{"formula": "trigonal WSeTe", "sg": "P3m1", "xc": "PBE+D3(BJ)", "average volume per atom [Å³ per atom]": 22.2}
{"formula": "Co2Pd2Ni", "sg": "R3m", "xc": "EAM (force field)", "average volume per atom [Å³ per atom]": 12.8}